Formula	Space group	System	Method	Remark	Result
Zr2SiGe	Pmn21	-	GGA-PBEsol	-	density of electronic states g(E) within roughly 0.4 eV on either side of the Fermi level 0.303 states/eV per atom; maximum phonon frequency at Γ (simulation cell) 353.0 cm-1; excess enthalpy over a mechanical mixture of Pnma ZrSi and Pnma ZrGe 8.527 meV atom⁻¹
NbV2C2	R-3m	-	r²SCAN	-	density of electronic states g(E) within roughly 0.2 eV on either side of the Fermi level 0.494 states/eV per atom; directionally averaged bare plasma frequency 4.770 eV; ab-plane unscreened plasma frequency 4.710 eV; ħω_p,c 4.887 eV; direction-averaged ρλ 10.27 10⁻¹⁶ Ω m²; basal-plane ρλ 10.45 10⁻¹⁶ Ω m²
Ni4FeGe3	No. 123	-	GGA-PBEsol	-	crystal density 8.715 g/cc; mean nearest-neighbor separation 2.494 Å; length of lattice vector a 3.013 Å; unit-cell parameter c 10.67 Å; mean bond length between the Ni site and its 14 nearest neighbours 2.679 Å
CdCs2O2	No. 139	-	LDA	-	calculated lowest direct bandgap 1.796 eV
Nb2Pd3O8	No. 2	lattice parameters set to Cu3Nb2O8 values	SevenNet-l3i5 (machine-learned potential)	-	lowest optical phonon frequency at Γ (imaginary shown as negative) 89.78 cm-1
Hg3Zn2Se5	R3m	-	SevenNet-0 (machine-learned potential)	without LO-TO splitting	top zone-centre optical mode 198 cm-1
Ru3MoSi2	No. 123	-	TPSS	-	density of electronic states g(E) within roughly 0.2 eV on either side of the Fermi level 0.392 states/eV per atom
CaNaRb2F6	No. 225	-	r²SCAN	-	length of lattice vector a 8.849 Å; crystal density 3.336 g/cc; mean nearest-neighbor separation 2.393 Å; shortest Na–neighbor distance in the first coordination shell 2.217 Å; maximum distance from Na to its first-shell neighbors 2.217 Å